With LDA, we obtain for LaBiFe2O6 in R3 (-2% biaxial strain in the (0001) plane) a highest spin moment of any atom of 3.830 Bohr magnetons.
With PBE, we obtain for Al$_{6}$CoRh$_{3}$Ru$_{2}$ in #47 (uniaxial [001] strain of -2%) a computed E$_{g}$ of 0.0 eV.